With r2SCAN, we obtain for an O atom (of a hydroxyl; neighbours Zn at 1.95 Å (which has 4 O), Zn at 2.24 Å (5 O), In at 2.25 Å (6 O); H at 0.967 Å; 0.97 Å from the defect) at interstitial H (charge -1; as a hydroxyl; nearest metals Zn at 2.4 Å, Zn at 2.4 Å, In at 2.5 Å, Ga at 2.6 Å and In at 2.6 Å) in melt-quenched amorphous InGaZnO₄ (quench rate 270 K/ps) (remark: not checked against measurements; a learned potential made the glass; metals trap two of the electrons, and in HSE06 such forms are almost never as stable as charge +1; without the cell's charged background, about 0.2 eV higher per unit of positive charge; with the core hole its sign may differ) an initial-state O 1s binding energy relative to the average for oxygen in the defect-free film of 0.49 eV and an O 1s BE shift (initial state only, same atom, defective minus pristine) of 0.33 eV.